RPA@r²SCAN predicts that CdI2-type S2Si has a formation energy from the elements of -0.79 eV per atom. Measurements on S2Si (Ibam) find a formation enthalpy of -250.6 kJ/mol (298 K).